{"formula": "diamond-cubic Ge", "sg": "Fd-3m", "case": "C on Ge's site next to Ga on Ge's site, at the measured lattice, charge -1, atom: Ge with 1 C at 2.07 Å and 3 Ge at 2.49 to 2.51 Å, 2.1 Å from the defect", "xc": "HSE06 ΔSCF on r2SCAN geometries", "remark": "such values missed their lab check; one k-point can split like atoms by about 0.3 eV", "core-level Ge 2p binding-energy shift (relative to the perfect crystal) [eV]": 0.14}
{"formula": "coherent epitaxial Si0.5Ge0.5 film on Si(001)", "case": "Ge atom (bonded to 2 Si at 2.40 to 2.55 Å and 1 Ge at 2.46 Å; 2.0 Å from the defect's centre; 6.3 Å into the Si0.5Ge0.5 from the interface) at a Ge vacancy (charge 0; 4.9 Å into the Si0.5Ge0.5 from the interface) in a stack", "xc": "PBEsol ΔSCF on HSE06 geometries", "remark": "atoms' shifts narrowly missed their lab check; one small model of the interface", "core-level Ge 2p binding-energy shift (relative to the mean line inside the Si0.5Ge0.5 without the defect) [eV]": -0.19, "initial-state part of the Ge 2p shift (relative to the mean line inside the Si0.5Ge0.5 without the defect) [eV]": 0.04, "final-state (screening) part of the Ge 2p shift (relative to the mean line inside the Si0.5Ge0.5 without the defect) [eV]": -0.23}